Computed values

| formula | space group | case | theory | remark | result |
|---|---|---|---|---|---|
| HfSi2 (hafnium disilicide) | Cmcm, #63 | v_Si, the 4c Si site whose nearest neighbor is Si at 2.58 Å | LAK + defect scattering theory | not checked against measurements | isotropic average of the dilute-limit defect resistivity per at.% 41.2 μΩ cm per at.% |
| tailed-C7 adsorbed on Ru(0001) | - | tailed-C7: a ring of six bare carbon atoms with a seventh on it | optB88-vdW//rev-vdW-DF2 | the same calculation in rev-vdW-DF2 missed its lab check | energy of formation from CH4(g) and H2(g) 12.23 eV |
| clean Ir(111) | - | C atom (bonded to H, 2 C and Ru; one of 6 alike) of intact adsorbed RuCp2, coverage 0.98 per nm² | r2SCAN ΔSCF on r2SCAN+rVV10 geometries | not checked against measurements; partly dissociated, with a bond stretched by over 18%; at best metastable, as a reacted form is lower | C 1s CLS (reference: C bonded to H, 2 C and Ru in RuCp2 gas, adsorbate-free surface WF added) -0.21 eV; initial-state part of the C 1s shift (relative to C bonded to H, 2 C and Ru in gaseous RuCp2, after adding the adsorbate-free surface's work function) 1.96 eV; final-state (screening) part of the C 1s shift (relative to C bonded to H, 2 C and Ru in gaseous RuCp2, after adding the adsorbate-free surface's work function) -2.17 eV |
| β-Si3N4 | P63/m | Si on N's site next to a vacancy of N, charge +2, C1 symmetry | r2SCAN meta-GGA | - | d(Si–N) at the defect 1.925 angstrom; total spin magnetic moment 0 μ_B |